La2PdCu4Ge3 (space group P-4m2) by r²SCAN => lanthanum 5d density of states at the Fermi energy per eV per lanthanum atom 0.57, lanthanum 4f density of states at the Fermi energy per eV per lanthanum atom 0.075, palladium 4d density of states at the Fermi energy per eV per palladium atom 0.23, copper 3d density of states at the Fermi energy per eV per copper atom 0.13, germanium 4s density of states at the Fermi energy per eV per germanium atom 0.026, germanium 4p density of states at the Fermi energy per eV per germanium atom 0.39